First-principles data

[r²SCAN+rVV10] monoclinic BiCdSe₂Cl (C2/m): energy above hull (E_hull) = 15 meV atom⁻¹, atomisation energy per atom = 2.90 eV per atom, ρ = 6.51 g/cc, ΔE_f with SOC = -0.731 eV per atom
[r²SCAN+U] monoclinic Ba₂CuAlF₉ (P2₁): mean net atomic charge of Ba from Bader analysis = 1.76 e, mean net atomic charge of Cu from Bader analysis = 1.43 e, mean net atomic charge of Al from Bader analysis = 2.63 e, mean net atomic charge of F from Bader analysis = -0.84 e
[r2SCAN] monoclinic Pb₂ScUS₆ (P2₁/c): electron mass parallel to the c-axis = 1.5 m0, conduction-band effective mass along b = 1.7 m0, electron effective mass m* parallel to the reciprocal axis a* = 4.4 m0
[r2SCAN] tetragonal FrPuO₄ (P4/mmm): effective mass of electrons in the (001) plane = 1.1 m0
[r2SCAN] tetragonal Ce₂Ni₃PtSi₄ (P4̄m2): formation energy from the elements = -0.91 eV per atom
[r²SCAN+rVV10] orthorhombic ordered Ba₁.₅Ca₀.₅Sb (Immm): PDOS(E_F) of barium 5d orbitals per eV per atom of Ba = 0.51, PDOS(E_F) of calcium 3d orbitals per eV per atom of Ca = 0.25, PDOS(E_F) of antimony 5s orbitals per eV per atom of Sb = 0.004, PDOS(E_F) of antimony 5p orbitals per eV per atom of Sb = 0.086
[r²SCAN+U] Sr3FeO4F (I4/mcm): modulus of elasticity in shear = 52.3 GPa, Young's modulus = 132 GPa, Poisson coefficient = 0.27, ρ = 5.07 g/cc, inverse volume compressibility = 93.2 GPa, universal anisotropy index A^U = 0.08
[r2SCAN] monoclinic Cs₃Ba(AsO₄)₂ (C2/m): net spin moment = 0.07 μB/atom